Calculated properties

| Crystal | Case | Theory | Remark | Initial-state O 1s binding-energy shift (relative to its element's mean in the defect-free film) [eV] | Initial-state O 1s binding-energy shift (relative to the same atom without the defect) [eV] |
|---|---|---|---|---|---|
| amorphous InGaZnO4 of low density (4.75 g/cm³) | O atom (bonded to 1 In and 2 Ga; 2.78 Å from the defect) at an O vacancy holding one H (charge +1; as H on metal; the missing O was bonded to 1 Ga and 3 Zn; nearest metals Ga at 1.7 Å, Zn at 2.0 Å, Zn at 2.3 Å, Zn at 2.6 Å and Ga at 3.8 Å) | r2SCAN meta-GGA | not checked against measurements; a learned potential made the glass; without the cell's charged background, about 0.2 eV higher per unit of positive charge; with the core hole its sign may differ | 0.45 | 0.12 |